DFT results

Q: What does hybrid DFT (HSE06) give for a (110)-oriented surface of CrMo4V8 [No. 12] (7.6 Å thin film)?
A: The density of states within about 0.2 eV of the Fermi energy is 0.733 states/eV per atom.

Q: What does HSE06+D3(BJ) give for a neutral indium monovacancy (site 1 of 3) in ordered In0.375Ga0.625Se0.75S0.25 [No. 156] (48 atoms/cell) (remark: doubtful: the run may have ended in a false, metastable or unconverged electronic or spin state)?
A: The theoretical electronic gap between occupied and empty levels is 0.000 eV.

Task: estimate the hybrid DFT (HSE06) result for MnMg3N3 [No. 63].
Answer: theoretical largest Eg near the Fermi energy 1.769 eV, theoretical electronic gap between occupied and empty levels 1.769 eV and maximum atom-resolved spin moment 1.828 μB

Q: What does DFT (r2SCAN) give for a neutral interstitial carbon atom in Ga5PtRh4 [No. 123] (40 atoms/cell)?
A: The density of states within about 0.4 eV of the Fermi energy is 0.320 states/eV per atom.